{"compound": "Sc2RhNi", "space_group": "P4/mmm", "method": "MACE-MPA-0 (machine-learned potential)", "formation energy [eV per atom]": -0.8}